compound, symmetry, theory, result, expt.
AgAuS, C2/m, r2SCAN+rVV10, theoretical E_gap 1.31 eV, -
cubic SrReF6, "Fm-3m, cubic", a test of r2SCAN's magnetic order (no splitting calculated), average altermagnetic spin splitting (HSE06) 0.000 eV, -
cubic LiCo2O4, "Fd-3m, cubic", r2SCAN+rVV10, E_form -1.56 eV per atom, -
CoFeCl5, C2/m, r2SCAN+U, theoretical E_gap 2.06 eV, -
monoclinic Pb(AsF6)F3, "C2/c, monoclinic", DFT (r2SCAN), theoretical E_gap 2.89 eV, -
rhombohedral NaBa2As, "R-3m, rhombohedral", hybrid DFT (HSE06), theoretical E_gap 0.00 eV, -
monoclinic AgHgOI, "P2_1/c, monoclinic", r2SCAN+rVV10, E_form -0.33 eV per atom, -
orthorhombic CeRu2Zn5, "Immm, orthorhombic", DFT (r2SCAN), net magnetic moment μ 0.00 μ_B/atom, -
tetragonal SrRu2As2, "I4/mmm, tetragonal", DFT (r2SCAN), E_form -0.77 eV per atom, -
tetragonal CaCoN, "P4/mmm, tetragonal", DFT (r2SCAN), crystal density 4.16 g/cm3; ΔE vs. competing phases 22 meV atom⁻¹; atomization energy per atom 4.55 eV per atom, -
tetragonal ZrNb2H4, "I4_1/a, tetragonal", DFT (r2SCAN), E_form -0.37 eV per atom, -
orthorhombic tungsten monoboride, -, DFT (r2SCAN), crystal density 15.62 g/cm3; ΔE vs. competing phases 15 meV atom⁻¹; atomization energy per atom 7.44 eV per atom; density of states at the Fermi level 0.38 per eV per atom, "density = 16 g/cm³ (β); WB (tetragonal, I41/amd): cohesive energy = 7.73 eV per atom (atomization energy from thermochemical data at 298 K)"